Crystal; Symmetry; Theory; Calculated band gap, with any spin-orbit shift, less the depth of the self-trapped electron's level [eV]
alumotantite (aluminum tantalate); -; derived from HSE06, and from the study of self-trapping (r²SCAN, with the carrier's self-interaction removed), with any spin-orbit correction; 4.06
CeHf7O16; P-1, #2; derived from HSE06, and from the study of self-trapping (r²SCAN, with the carrier's self-interaction removed), with any spin-orbit correction; 2.43